the gas-phase DEA reaction SeBr4 + e⁻ → SeBr3 + Br⁻ was studied in r²SCAN-D4//ωB97X-D3(BJ) (remark: not checked against measurements), where its thermochemical threshold energy at 0 K equals -2.05 eV. Within CCSD(T)//ωB97X-D3(BJ), the gas-phase dissociative electron attachment e⁻ + SMe → H2CS⁻ + H (parent molecule: methanethiyl radical) (remark: not checked against measurements) is found to have a thermochemical threshold energy at 0 K of 1.71 eV. the gas-phase reaction e + Mo(CO)4(PH3) → CO⁺ + Mo(CO)3(PH3) + 2e was studied in B2GP-PLYP-D3(BJ)//ωB97X-D3(BJ) (remark: not checked against measurements), where its thermochemical threshold energy at 0 K equals 15.75 eV. the gas-phase dissociative ionization e⁻ + GaMe(NH2) → Ga(NH2)⁺ + CH3 + 2 e⁻ was studied in ωB97M-V//ωB97X-D3(BJ) (remark: not checked against measurements), where its thermochemical threshold energy at 0 K equals 9.56 eV. the reaction HfH2Cl(g) + e⁻ → HfH2⁻(g) + Cl(g) was studied in CCSD(T)//ωB97X-D3(BJ) (remark: not checked against measurements), where its thermochemical threshold energy at 0 K equals 4.71 eV. the gas-phase ion-pair formation e⁻ + MoCp(NH2)2 → Mo(NH2)2⁺ + Cp⁻ + e⁻ was studied in PBE0-D3(BJ)//ωB97X-D3(BJ) (remark: not checked against measurements; a ground state's spin is unsure), where its thermochemical threshold energy at 0 K equals 8.42 eV. F⁻ formation from gaseous TaF(OH) by electron-induced ion-pair dissociation, leaving Ta(OH)⁺ was studied in ωB97M-V//ωB97X-D3(BJ) (remark: not checked against measurements; a ground state's spin is unsure), where its thermochemical threshold energy at 0 K equals 10.15 eV. the gas-phase reaction e + In(CF3)2 → CF3⁺ + In(CF3) + 2e was studied in PBE0-D3(BJ)//ωB97X-D3(BJ) (remark: not checked against measurements), where its thermochemical threshold energy at 0 K equals 9.92 eV. Within ωB97M-V//ωB97X-D3(BJ), the gas-phase dissociative electron attachment e⁻ + VMe2 → VMe + CH3⁻ (remark: not checked against measurements) is found to have a thermochemical threshold energy at 0 K of 2.41 eV. Within r²SCAN-D4//ωB97X-D3(BJ), the CoO(OH)⁺ + OH⁻ channel in the electron-impact ion-pair dissociation of gas-phase CoO(OH)2 (remark: not checked against measurements; a ground state's spin is unsure) is found to have a thermochemical threshold energy at 0 K of 11.50 eV. Within CCSD(T)//ωB97X-D3(BJ), the gas-phase DEA reaction IrOBr2 + e⁻ → IrOBr + Br⁻ (remark: not checked against measurements; some of this molecule's thresholds have a large triples correction; spin-contaminated) is found to have a thermochemical threshold energy at 0 K of -0.84 eV. Within r²SCAN-D4//ωB97X-D3(BJ), H atom elimination upon electron attachment to isolated BH3(NH3) yielding BH2(NH3)⁻ as fragments held weakly together (remark: not checked against measurements) is found to have a thermochemical threshold energy at 0 K of 2.73 eV.